When an ordered monolayer of C6H6O (R-OH → RO* + ½ H2, R = phenyl) on pristine (110) facet of W (2-molecule cell, 4.72 molecules/nm²) is calculated with rev-vdW-DF2 (remark: not checked against measurements; a ring has leant over, and binds through its carbons), the reaction energy per molecule (from the uncoated surface and the gas, negative if favourable) is -2.10 eV and the reaction energy per area (from the uncoated surface and the gas, negative if favourable) is -9.9 eV/nm².